K₂SrC₂O₆ in R-3m / r2SCAN / electron effective mass 0.66 m_e
ScPb₂SbO₆ in P4/mmm / optB88-vdW / electron effective mass 0.30 m_e
WMoO6 in P21/m, +2.25% biaxial strain in the (001) plane / LDA / electron effective mass 0.70 m_e
KAg2PS4 in I-42m / PBEsol / electron effective mass 0.23 m_e